[r2SCAN] 2H-SiC(10-10) surface, 16.0 Å layer with hydrogen surface passivation: EA = 2.19 eV
[PBEsol] Hf4CN in Cmmm (remark: doubtful: it includes the strain energy of another functional's geometry): formation enthalpy = -1.11 eV/atom
[PBE+D3(BJ)] SnW2MoS8 in P3m1, neutral S vacancy defect (v_S) (site 6 of 8), pure-element reservoirs, 36-atom supercell: ΔEf = 3.55 eV
[PET-OMat-S (machine-learned potential)] Cd2Zn3S3Se2 in R3m, (11-20) surface, 5.9 Å film: specific surface energy = 0.33 J/m^2
[PBEsol] Pt2Ga3(0001) surface in P-3m1, 21.0 Å thin film: ⟨dNN⟩ = 2.544 Å, separation of the film's two opposite outermost atomic planes = 19.27 Å, separation of the closest pair of atoms = 2.487 Å
[PET-MAD-S 1.6 (machine-learned potential)] C40 TaGe2: c44 = 112.9 GPa
[PBEsol] NaScHgCd in P4mm, neutral Sc-on-Cd antisite, 32-atom cell: avg. 1NN radial relaxation around the defect (+ outward, − inward) = 0.024 Å, maximum atomic displacement in the host lattice = 0.320 Å
[LDA] fluorite-type CoSi2(111) surface, 15.3 Å thin film (remark: doubtful: it includes the strain energy of another functional's geometry): specific surface energy = 1.76 J/m^2
[BLYP] Sc2GaN3 in I4/mmm, (001) surface, 6.6 Å film (remark: doubtful: it includes the strain energy of another functional's geometry): specific surface energy = 0.65 J/m^2
[r2SCAN] Cd4SSeTe2 in R3m: harmonic average of the effective mass of holes over crystal directions = 0.232 m₀
[PBEsol] HfSn2GeO8 in Pmmm: lattice parameter a = 3.131 Å, unit cell dimension b = 6.660 Å, lattice constant c = 6.690 Å, D_calc = 7.338 g/cm^3, ⟨dNN⟩ = 2.004 Å, mean separation ⟨d⟩ between tin and its 6 closest neighbors = 2.067 Å
[PBEsol] NdRh2Si2(100) surface in I4/mmm, 4.0 Å thin film: ⟨dNN⟩ = 2.450 Å, separation of the film's two opposite outermost atomic planes = 2.180 Å, separation of the closest pair of atoms = 2.323 Å